DFT results

According to PET-OMAD-S (machine-learned potential), Ca6PBiCl6 (space group P4/mmm, no. 123) has a bulk modulus of 38 GPa.

As measured, Au (Fm-3m) has a bulk modulus of 171.7 GPa (cubic, 298 K, adiabatic). At the PBE+D3 level, Au (space group Fm-3m) shows a bulk modulus of 154 GPa.

Experimentally, S (orthorhombic, Fddd) has a bulk modulus of 7.7 GPa. At the r2SCAN level, elemental sulfur (space group P3_221, no. 154) (remark: doubtful: it relaxed to a cell whose proportions differ from the given one's by over 8%) shows a bulk modulus of 12 GPa.

At the PET-OMat-S (machine-learned potential) level, TaSiC2 (space group P3m1, no. 156) shows a bulk modulus of 191 GPa.

According to PBE, HfAlC2 (space group P4/mmm, no. 123) has a bulk modulus of 199 GPa.

In experiments on Ta (Im-3m), the bulk modulus is 190 GPa (adiabatic). According to PBE, elemental tantalum (space group Im-3m, no. 229) has a bulk modulus of 203 GPa.

According to SevenNet-0 (machine-learned potential), Ti4NbN5 (space group R-3m, no. 166) has a bulk modulus of 277 GPa.

According to PBEsol, Ag3In (space group P-6m2, no. 187) has a bulk modulus of 97 GPa.

At the SevenNet-0 (machine-learned potential) level, RbZn2BO3Cl2 (space group R32, no. 155) shows a bulk modulus of 25 GPa.

At the MACE-MPA-0 (machine-learned potential) level, GdGa3O6 (space group Cm, no. 8) shows a bulk modulus of 124 GPa.

At the SevenNet-0 (machine-learned potential) level, KPb2 (space group Fd-3m) shows a bulk modulus of 21 GPa.

According to PET-OMat-S (machine-learned potential), Ca2Cd2AlAs (space group P-6, no. 174) has a bulk modulus of 45 GPa.

According to MACE-MPA-0 (machine-learned potential), Sr2RuFeO6 (space group Fm-3m) has a bulk modulus of 164 GPa.

At the PET-OMat-S+D3(BJ) (machine-learned potential) level, ordered InP0.5As0.5 (space group Cm, no. 8) shows a bulk modulus of 59 GPa.

Experiment gives Pd (fcc, Fm-3m) a bulk modulus of 180 GPa. According to r2SCAN, dhcp palladium (space group P6_3/mmc, no. 194) has a bulk modulus of 185 GPa.

According to PET-OMat-S (machine-learned potential), ScNi2Se3F (space group P-6m2, no. 187) has a bulk modulus of 85 GPa.

At the SevenNet-l3i5 (machine-learned potential) level, ordered Na2MgSe0.5S1.5 (space group P1, no. 1) shows a bulk modulus of 23 GPa.

At the r2SCAN level, BaCd2P2 (space group P-3m1, no. 164) shows a bulk modulus of 57 GPa.

According to LDA, Y3AlN4 (space group R-3m, no. 166) (on the lattice of Y3ScN4) has a bulk modulus of 153 GPa.

According to MACE-MPA-0 (machine-learned potential), Ta3Mo3Co7 (space group R3m) has a bulk modulus of 224 GPa.

According to SevenNet-l3i5 (machine-learned potential), PbCdF4 (space group P4/mmm, no. 123) has a bulk modulus of 76 GPa.

According to MACE-MPA-0 (machine-learned potential), MnFePt2 (space group Pmmm, no. 47) has a bulk modulus of 193 GPa.

At the PET-OMat-S (machine-learned potential) level, MnFeNi2 (space group Cmmm, no. 65) shows a bulk modulus of 96 GPa.

At the PBEsol level, ordered In0.75Al0.25N (space group R3m, no. 160) (on the lattice of In3GaN4) shows a bulk modulus of 136 GPa.

At the PBEsol level, zirconium nitride fluoride (space group F-43m, no. 216) shows a bulk modulus of 215 GPa.

When Sn3N4 (γ, spinel, Fd-3m) is measured, the bulk modulus is 149 GPa (equation of state). At the SevenNet-l3i5 (machine-learned potential) level, tritin tetranitride (space group I-43d, no. 220) shows a bulk modulus of 92 GPa.

According to PET-OMat-S (machine-learned potential), InGaNAs (space group P3m1, no. 156) has a bulk modulus of 79 GPa.

According to PET-OMAD-S (machine-learned potential), Li3Cd (space group Fm-3m) has a bulk modulus of 24 GPa.

According to PET-OMat-S (machine-learned potential), Zr4Nb2C3N3 (space group P3m1, no. 156) has a bulk modulus of 245 GPa.

According to MACE-MPA-0 (machine-learned potential), NaAgNb2O6 (space group R3, no. 146) has a bulk modulus of 105 GPa.

At the PET-OMat-S (machine-learned potential) level, ordered MgS0.6Se0.2Te0.2 (space group R3m, no. 160) shows a bulk modulus of 47 GPa.

At the PET-MAD-S 1.6 (machine-learned potential) level, ordered Y3In0.5Al0.5N4 (space group C2/m, no. 12) shows a bulk modulus of 159 GPa.